{"compound": "magnesium monoxide (MgO)", "system": "diffusion of the S_O-V_O complex, charge state +2", "method": "r²SCAN", "3D migration barrier [eV]": 2.45, "highest transition-state energy among solute hops [eV]": 1.99}
{"compound": "Bi₂ZnSr (103) surface", "space_group": "I4/mmm, tetragonal", "system": "terminated by a half layer of Bi, with Sr beneath", "method": "r²SCAN+rVV10", "half the trace of the surface stress tensor (tensile positive) [N/m]": 0.4}
{"compound": "CoMgP₄O₁₂ (111̄) surface", "space_group": "C2/c, monoclinic", "system": "terminated by O (out of P₂O₂), with P, O, O, O and 2 O beneath, from the bulk band edges", "method": "r²SCAN+U", "electron affinity χ [eV]": 5.06}
{"compound": "Ga₂NiZr (100) surface", "space_group": "I4mm, tetragonal", "system": "ZrNi-terminated, with 2 Zr beneath", "method": "r²SCAN", "work function φ [eV]": 3.96}
{"compound": "Al₂YSi₂ (101̄1) surface", "space_group": "P3̄m1, trigonal", "system": "Al-terminated, with Si beneath", "method": "r²SCAN", "work function φ [eV]": 3.48}
{"compound": "GaRhLa₂ (100) surface", "space_group": "P2₁/m, monoclinic", "system": "Ga-terminated, with La beneath", "method": "r²SCAN", "half the trace of the surface stress tensor (tensile positive) [N/m]": 0.3}
{"compound": "In2O(PO4)", "space_group": "P-1", "method": "r²SCAN", "P–O nearest-neighbor distance [angstrom]": 1.53, "In–O nearest-neighbor distance [angstrom]": 2.12}
{"compound": "Ag₀.₇₅Cu₀.₂₅InTe₂", "space_group": "I4̄2d, tetragonal", "system": "random mixed crystal", "method": "HSE06", "calculated band gap in the presence of spin-orbit coupling [eV]": 0.80, "calculated bowing parameter b of the energy gap [eV]": 0.07}
{"compound": "ReLi₅O₆", "space_group": "C2/m, monoclinic", "system": "rhenium-site vacancy", "method": "r²SCAN with HSE06 band edges", "(3+/2+) triple donor level below the conduction band [eV]": 2.68, "(1+/0) donor level above the valence band [eV]": 2.76, "(1+/0) donor level below the conduction band [eV]": 0.84, "(2-/3-) triple acceptor level above the valence band [eV]": 3.33, "(2-/3-) triple acceptor level below the conduction band [eV]": 0.27}
{"compound": "Mg₂SrN₂", "space_group": "P3̄m1, trigonal", "system": "nitrogen-site vacancy", "method": "r²SCAN with HSE06 band edges", "remark": "further charges may be stable", "no-phonon line energy for electron trapping by the defect in charge state +2 [eV]": 1.80, "lattice relaxation energy for electron capture by the +2 charge state [eV]": 0.60, "average phonon energy for electron capture in charge state +2 [meV]": 48, "HR factor S, lower limit (e⁻ capture, charge state +2)": 12.6, "classical barrier for nonradiative electron capture in the +2 charge state [eV]": 0.60, "peak emission energy Eem for electron capture at charge +2 (if radiative) [eV]": 1.20}
{"compound": "LiVO(PO4)", "space_group": "Pnma", "system": "(100) surface, ending in O over O, 2 Li and O, from the bulk band edges", "method": "HSE06", "electron affinity χ [eV]": 4.08}
{"compound": "anhydrous chrome alum (KCr(SO₄)₂)", "space_group": "P3̄, trigonal", "system": "neutral sulfur-site vacancy, S-rich", "method": "r²SCAN+U", "formation enthalpy [eV]": 8.69}
{"compound": "tetragonal AuCsI₃ perovskite (101) surface", "space_group": "I4/mmm, tetragonal", "system": "terminated by a half layer of Cs, with I beneath, from the bulk band edges", "method": "HSE06", "electron affinity χ [eV]": 4.94}
{"compound": "BeZn₂O₃", "space_group": "Imm2, orthorhombic", "system": "nitrogen replacing oxygen, site 4d at 0 0.15 0.21", "method": "r²SCAN with HSE06 band edges", "no. of unpaired e⁻ (charge +2)": 1, "no. of unpaired e⁻ (charge +1)": 0.00, "no. of unpaired e⁻ (charge 0)": 1, "no. of unpaired e⁻ (charge -1)": 0.00}
{"compound": "rhombohedral Bi", "space_group": "R-3m", "system": "dilute Zr solute", "method": "r²SCAN+rVV10", "remark": "it replaces Bi", "E_sol relative to the pure solute element [eV]": 0.65, "solution energy referenced to the solute chemical potential at saturation [eV]": 1.81, "misfit volume ΔV [Å³ per solute atom]": -15.6}
{"compound": "SnCdCu₂Te₂S₂", "space_group": "Fmm2, orthorhombic", "system": "indium replacing cadmium, in the growth that favours it most", "method": "r²SCAN+rVV10 with HSE06 band edges", "remark": "further charges may be stable", "E_f(q = +1, EF = E_VBM) [eV]": 0.05, "E_f(q = -1, EF = E_VBM) [eV]": 1.59}
{"compound": "InIr₂Ca₂ (101) surface", "space_group": "Immm, orthorhombic", "system": "Ca-terminated, with 2 Ir beneath", "method": "r²SCAN", "work function φ [eV]": 2.52}
{"compound": "indium gallium zinc oxide (InGaZnO₄)", "space_group": "P2/m, monoclinic", "system": "defect pair of an oxygen-site vacancy and antisite gallium on the zinc sublattice, an ordered alloy", "method": "PBE0", "Eb for (Ga_Zn-V_O)••• formed from Ga_Zn• + V_O•• (positive if bound) [eV]": -0.93, "Eb for (Ga_Zn-V_O)• formed from Ga_Zn• + V_O× (positive if bound) [eV]": -0.25}
{"compound": "CaMgAu", "space_group": "Pnma", "system": "Au migration by the interstitial mechanism, path: the easiest", "method": "r²SCAN on a learned potential's paths", "migration energy [eV]": 0.39}
{"compound": "verbeekite (palladium diselenide)", "system": "(110)-oriented surface, terminated by a half layer of Pd, with Se beneath, from the bulk band edges", "method": "HSE06", "electron affinity χ [eV]": 4.88, "experiment": "PdSe2 (Pbca): electron affinity 4.35 eV (nanostructure, 10.5 nm thick nanosheet)"}
{"compound": "WNiCa₂O₆ (001) surface", "space_group": "P2₁/c, monoclinic", "system": "Ca₂O₂-terminated, with 2 O beneath, from the bulk band edges", "method": "HSE06", "electron affinity χ [eV]": 1.14}
{"compound": "4H-carborundum", "system": "defect pair of scandium replacing silicon and boron replacing silicon", "method": "r²SCAN", "Eb for (B_Si-Sc_Si)′ formed from B_Si′ + Sc_Si× (positive if bound) [eV]": 0.56, "Eb for (B_Si-Sc_Si)′′ formed from B_Si′ + Sc_Si′ (positive if bound) [eV]": -0.37}
{"compound": "NiSi₆₄ (111) surface", "space_group": "P4̄3m, cubic", "system": "Ni-terminated, with 16 Si beneath, from the bulk band edges", "method": "r²SCAN", "ionization potential (IP) [eV]": 5.12}
{"compound": "Ba2ZnN2", "space_group": "I4/mmm", "system": "interstitial Ba", "method": "HSE06", "remark": "further charges may be stable", "(2+/1+) double donor level above the valence band [eV]": 1.23, "(2+/1+) double donor level below the conduction band [eV]": 0.05, "(1+/0) donor level above the valence band [eV]": 1.26, "(1+/0) donor level below the conduction band [eV]": 0.01}